Ba5Mg in P-62m | HSE06 hybrid DFT | softest optical mode frequency at q = 0 (negative if unstable): 27.78 cm⁻¹
MoSi<sub>4</sub>C<sub>5</sub> in R3m, (0001) biaxial strain, ε = -1% | DFT (PBEsol) | density of states within about 0.2 eV of the Fermi energy: 0.148 states/eV per atom | strain energy E<sub>s</sub>: 3.949 meV atom⁻¹ | half-trace of the in-plane stress tensor (compression negative): -5.794 GPa
Li<sub>2</sub>Ba<sub>2</sub>BiSb in Imma, (001) biaxial strain, ε = +2% | HSE06 hybrid DFT | calculated lowest direct band-gap energy E<sub>dir</sub>: 0.847 eV | strain energy E<sub>s</sub>: 4.314 meV atom⁻¹ | half-trace of the in-plane stress tensor (compression negative): 1.127 GPa
GaAl<sub>4</sub>As<sub>4</sub>Sb in Imm2, (001) biaxial strain, ε = +0.75% | HSE06 hybrid DFT | calculated lowest direct band-gap energy E<sub>dir</sub>: 1.632 eV | strain energy E<sub>s</sub>: 0.984 meV atom⁻¹ | half-trace of the in-plane stress tensor (compression negative): 0.729 GPa